Compound, Space group, Method, Absorption of a small sphere in water (400 to 700 nm) [μm²/μm³], Absorption of a small sphere in water (700 to 1350 nm) [μm²/μm³]
orthorhombic Zr4IrCu, Cmmm, r²SCAN, 14, 3.8